When the band of the rock of AsH2 bonded to Si (one mode per cell) at the reacting site after the step AsH3(g) → AsH2* + H* (at the two atoms of one dimer (bare Si and bare C)) on silicon (001) (clean, 2x1 reconstruction) (simulation cell of 2.4 nm²) is calculated with r2SCAN+rVV10 (remark: the product may have lower forms), the contrib. of named motion to band is 70 %.
We ran r2SCAN+rVV10 on the band of the rock of CH3 bonded to Al (mixed with the motion of the slab's own bonds; 3 modes per cell) at the reacting site after the step O-SiMe3* + AlMe3 → O-AlMe2* + SiMe4 (earlier: SiMe3(NMe2) binds at O-H and loses NMe2 as HNMe2) on (101) surface of α-cristobalite SiO₂ with 4.9 Q³ silanols/nm² (simulation cell of 1.6 nm²) (remark: the product may have lower forms; less sure, as it couples to atoms that were held) and found that its contrib. of named motion to band is 53 %.
We ran r2SCAN+rVV10 on the band of the twist of NH2 bonded to Hf and Si (mixed with the rock of NH2 bonded to Hf and Si; the lower in wavenumber of 2 such; one mode per cell) at the reacting site after the step N-H* + N-HfCl3* → (N)2HfCl2* + HCl (earlier: HfCl4 binds at N-H and loses Cl as HCl) on β-Si3N4(0001) with 6.0 NH2 and 6.0 NH per nm² (1.5 nm² cell) (remark: the product may have lower forms) and found that its contrib. of named motion to band is 51 %.
We ran r2SCAN+rVV10 on the band of the antisymmetric Hf-Cl stretch of Cl bonded to Hf (mixed with the skeletal bend at Ga bonded to four N; one mode per cell) at the reacting site after the step N-H* + HfCl4 → N-HfCl3* + HCl on GaN(10-10) with NH₂ and H coadsorbed one per site on all first-layer Ga and N atoms respectively (simulation cell of 1.0 nm²) (remark: the product may have lower forms; less sure, as it couples to atoms that were held) and found that its contrib. of named motion to band is 62 %.